First-principles data

SevenNet-0 (machine-learned potential) run on ordered ScIn0.5Al0.5O3 in R3, neutral O-site vacancy (site 1 of 2), 40-atom cell, from the pure elements finished: defect formation energy = 4.53 eV
SevenNet-l3i5 (machine-learned potential) run on fluorite ceric oxide, substitutional N impurity at the O site, 1 in 16 finished: substitution energy = 4.94 eV